compound; space group; case; functional; remark; ²⁹Si Fermi contact term [MHz]; ²⁹Si anisotropic hyperfine parameter b (with A∥ = a + 2b) [MHz]
4H-SiC; P63mc; interstitial Si, 4H polytype, charge +1, spin 1/2, about C1 symmetry, nucleus: Si with 4 C at 1.82 to 2.03 Å and 1 Si at 2.35 Å, 3.43 Å from the atom with the most spin; hybrid DFT (HSE06); "this charge is never the stable one; probably depends on the cell's size; sensitive to the k-mesh; rough, as it's sensitive to the k-mesh; the isotropic part lacks core polarization"; -39.6; -5.78